| Formula | Case | Functional | Remark | O 1s binding energy (referenced to the vacuum level of the adsorbate-free surface, calibrated to one measured line) [eV] | ΔEB(O 1s) relative to the substrate line [eV] |
|---|---|---|---|---|---|
| amorphous SiO₂ with 4.1 OH groups/nm² | surface O atom (bonded to H and Si, and to Mo of the adsorbate; donating an H bond to O; 0.9 Å below the adsorbate-free surface's top heavy atom) beside reacted Mo(NMe2)4 (turned into C8H25MoN4 (with H from the slab, on O)), coverage 0.69 × 10¹⁴ cm⁻² | HSE06 ΔSCF on r2SCAN+rVV10 geometries | its lab check passed, but had no case like this; one small patch, and a learned potential made the glass; the surface is metastable, as it has a lower form; other products may be lower | 537.98 | -0.19 |